Simulation summary

At the r2SCAN+rVV10 level, Fm-3m Al(100) on Fm-3m BaO(100) (remark: this method failed a lab check: work of separation) shows a work of separation per unit area of 0.988 J/m².
At the r2SCAN+rVV10 level, tetragonal SrO2(001) on top of zinc-blende BN(110) shows a work of separation per unit area of 0.408 J/m², a shortest distance across the interface of 2.58 angstrom and an interface dipole potential step ΔV of -0.109 eV.
At the a dielectric-dependent hybrid + spin-orbit coupling level, BaTiO3/Ba0.5Sr0.5TiO3 on SrTiO3(001) (remark: this method failed a lab check: barrier for electrons) shows a CBO (Ba0.5Sr0.5TiO3 − BaTiO3) of 0.0798 eV.
At the r2SCAN+rVV10 level, Im-3m Nb(110) on Fd-3m ZnGa2O4(110) (remark: this method failed a lab check: work of separation) shows a work of separation per unit area of 2.91 J/m².
According to r2SCAN+rVV10 with HSE06 band edges, a cubic Ca(110)/orthorhombic perovskite YScO3(001) Schottky contact, fit 2 (remark: this method failed a lab check: a barrier's change between two metals on one substrate) has a φBn of 2.01 eV and a φBp of 4.29 eV.
According to r2SCAN+rVV10, cubic NiMnSb(100) on top of tetragonal TeO2(101) has a shortest distance across the interface of 1.85 angstrom and an interface dipole potential step ΔV of -0.953 eV.
According to r2SCAN+rVV10, hexagonal Ti(0001) on top of palmierite-type Ba3V2O8(0001) (remark: this method failed a lab check: work of separation) has a work of separation per unit area of 1.41 J/m².
At the r2SCAN+rVV10 level, cubic HfC(100) on top of hexagonal ZrB2(10-11) shows a work of separation per unit area of 2.40 J/m², a shortest distance across the interface of 1.68 angstrom and a contact potential difference Φ(HfC) − Φ(ZrB2) of 0.0213 eV.
At the r2SCAN+rVV10 level, F-43m SiC(110) on I4/mmm Ca4As2O(001), fit 2 shows a work of separation per unit area of 1.00 J/m², a shortest distance across the interface of 2.54 angstrom and an interface dipole potential step ΔV of 1.63 eV.
According to r2SCAN+rVV10 with HSE06 band edges, the ilmenite-type CaSnO3(0001)/orthorhombic BiNbO4(010) interface has a VBO (CaSnO3 − BiNbO4) of -0.716 eV and a CBO (CaSnO3 − BiNbO4) of -0.0533 eV.
At the r2SCAN+rVV10 level, hexagonal SrPd5(11-21) on top of orthorhombic Mo2C(010) shows a work of separation per unit area of 3.73 J/m², a shortest distance across the interface of 2.11 angstrom and a contact potential difference Φ(SrPd5) − Φ(Mo2C) of -0.334 eV.
According to DFT (r2SCAN), Pt2Mo-type VNi2 has a magnetic moment per atom of 0.00 μB/atom.
According to r2SCAN+rVV10 with HSE06 band edges, the tetragonal BiOI(001)/β-SiB3(010) interface has a VBO (BiOI − SiB3) of -1.25 eV and a CBO (BiOI − SiB3) of -1.43 eV.
According to DFT (r2SCAN), an Al3Mo electrode on a-ZrO2 (remark: a learned potential made the glass) has a Φm,vac (separated metal slab) of 4.16 eV and a work per unit area to separate the interface without relaxation of 2.06 J/m².
At the r2SCAN+rVV10 with HSE06 band edges level, C2/c PrNbO4(110) on Fm-3m Li3Sb(100) (remark: 4f levels left out) shows a VBO (PrNbO4 − Li3Sb) of -4.35 eV and a CBO (PrNbO4 − Li3Sb) of -0.145 eV.
According to a dielectric-dependent hybrid + spin-orbit coupling, a β-AlGa0.5In0.5O3/β-AlGaO3 heterostructure on β-Ga2O3(010) (remark: this method failed a lab check: barrier for holes) has a VBO (β-AlGa0.5In0.5O3 − β-AlGaO3) of -0.0600 eV.
According to r2SCAN+rVV10, polar orthorhombic ZrO2(110) on top of orthorhombic Gd3NbO7(100), fit 2 has a work of separation per unit area of 2.48 J/m², a shortest distance across the interface of 1.93 angstrom and an interface dipole potential step ΔV of 1.48 eV.
At the r2SCAN+rVV10 level, hexagonal CuAlO2(10-10) on top of tetragonal AlGaAs2(001) [zincblende (100)] shows a work of separation per unit area of 0.586 J/m², a shortest distance across the interface of 2.02 angstrom and an interface dipole potential step ΔV of -0.720 eV.
At the r2SCAN+rVV10 with HSE06 band edges level, a cubic RuAl(110)/tetragonal CuGaTe2(110) Schottky contact (remark: this method failed a lab check: a barrier's change between two metals on one substrate) shows a φBn of 0.543 eV and a φBp of 0.657 eV.
At the r2SCAN+rVV10 level, the Ni(111)/rock salt-type ZrN(001) interface shows an interface separation energy of 3.18 J/m², an adhesion energy Wad (capped at twice the metal's surface energy) of 3.18 J/m², a Young–Dupré contact angle of 73.4 ° and an interfacial distance of 2.26 angstrom.
According to r2SCAN+rVV10, orthorhombic Au2O3(110) on top of tetragonal LaCuOS(001) has a work of separation per unit area of 2.91 J/m², a shortest distance across the interface of 1.81 angstrom and an interface dipole potential step ΔV of 2.44 eV.
According to r2SCAN+rVV10, a CdCl2/arsenene heterobilayer has an areal binding energy of 9.79 meV/Å², an interlayer distance of 3.53 angstrom and a potential step due to the interface dipole of -0.0678 eV.
According to r2SCAN+rVV10, C2/c LuNbO4(22-1) on Pmn21 Ag3AsS4(010) has a work of separation per unit area of 0.745 J/m², a shortest distance across the interface of 2.32 angstrom and an interface dipole potential step ΔV of -0.0985 eV.
According to r2SCAN+rVV10 with HSE06 band edges, the SiO2(001) (I-42d)/monoclinic BiVO4(010) interface, fit 2 has a VBO (SiO2 − BiVO4) of -1.78 eV and a CBO (SiO2 − BiVO4) of 2.91 eV.